intermediate of the gas-phase reaction RuCp2 + Si(NH2)(OSiH3)3 → Ru(NH2)Cp + Si(OSiH3)3(cyclo[CHCHCHCHCH]), singlet, with both the old and the new bonds; second reactant: a molecular model of an amino group on oxide; surface modeled: silicon oxynitride by PBE0-D3(BJ)//ωB97X-D3(BJ) (remark: not checked against measurements) → ΔH_298 with respect to the isolated reactants 158.8 kJ mol⁻¹
reaction 2 MoOCl4(g) + 8/7 (CH3)2NNH2(g) → Mo2N(s) + 6/7 CO2(g) + 8/7 HCN(g) + 2/7 CO(g) + 1/14 N2(g) + 8 HCl(g) by RPBE//rev-vdW-DF2 (remark: this method missed its lab check, putting depositions too far uphill) → reaction energy from total electronic energies 3.54 eV, reaction Gibbs energy at 200 °C with all gaseous species at partial pressures of 1 bar -2.13 eV, reaction Gibbs energy at 300 °C with all gaseous species at partial pressures of 1 bar -3.11 eV, reaction Gibbs energy at 400 °C with all gaseous species at partial pressures of 1 bar -4.11 eV
corundum (alumina), Ge substitutional on Al ($\mathrm{Ge_{Al}}$), total magnetic moment 0 μB for q = -1 and 1 μB for q = -2 by HISS (remark: one charge is never the lowest (negative U); such values missed their lab check) → reorganisation energy λ for q = -1, starting at the q = -2 equilibrium geometry 1.84 eV, Huang-Rhys parameter for charge state -1, from the relaxed geometry of charge state -2 55, effective vibrational energy ħΩ of the charge -1 state along the -1/-2 configuration coordinate 28 meV, effective vibrational energy ħΩ of the charge -2 state along the -1/-2 configuration coordinate 26 meV, luminescence band width at 0 K for capture of a hole by the defect with charge -2 0.62 eV
bixbyite indium oxide, Zn–F complex ($\mathrm{Zn_{In}}$–$\mathrm{F_{i}}$), lowest formation energy configuration for each q by r2SCAN (remark: the pair may not be bound; not checked against measurements) → (-/2-) thermodynamic transition level above the valence band edge 1.02 eV, ∂(ε(-1/-2) − E$_{VBM}$)/∂P 4 meV/GPa, pressure coefficient of E$_{C}$ − ε(-1/-2) 30 meV/GPa
c-silicon, F–O complex ($\mathrm{F_{i}}$–$\mathrm{O_{i}}$), overall spin moment 1 μB when the defect charge is 0, 0 μB when it is -1, metastable arrangement when it is -1 by DD-r2SCAN + one-dimensional multiphonon theory with HSE06 coupling (remark: one charge is never the lowest (negative U); one charge would lose its carrier to a band; such values missed their lab check badly, and real capture can be far faster) → σ$_{n}$(T = 300 K) for direct multiphonon capture of an electron at a defect of charge 0 5.8e-16 cm²
otherwise H-passivated Ge(001)-2×1 surface, reaction Si3H8(g) → Si3H7* + H* (dissociative adsorption) at the two atoms of one dimer (bare Ge and bare Ge), surface supercell of 2.56 nm² by RPBE//r2SCAN+rVV10 (remark: not checked against measurements) → precursor-state adsorption energy before reaction (negative = bound) 0.40 eV, energy change on going from the separated reactants to the product -0.76 eV
non-crystalline Ga-Zn oxide of metal composition Ga:Zn = 5:1, O atom (bonded to 3 Ga; 3.98 Å from the defect) at an O vacancy (charge 0; the missing O was bonded to 3 Ga; nearest metals Ga at 1.6 Å, Ga at 1.7 Å, Ga at 2.3 Å, Ga at 3.2 Å and Ga at 3.3 Å) by HSE06 on r2SCAN geometries (remark: such values missed their lab check; a learned potential made the glass; includes a lasting rearrangement of the glass) → nuclear quadrupole coupling constant C_Q of ¹⁷O 3.94 MHz
cuprite (cuprous oxide), H at an interstitial site ($\mathrm{H_{i}}$), overall spin moment 0 μB when the defect charge is +1, 1 μB when it is 0, metastable arrangement when it is 0 by r2SCAN (remark: from an extrapolated curve; such values missed their lab check) → reorganisation energy λ for q = 0, starting at the q = +1 equilibrium geometry 0.48 eV